Crystal; Symmetry; System; Functional; Zero phonon line (hole capture at charge -1) [eV]; Relaxation energy (hole capture at charge -1) [eV]
AgTaS₃; Cmcm; vanadium-for-Ta substitution; r2SCAN with HSE06 band edges; 0.22; 0.12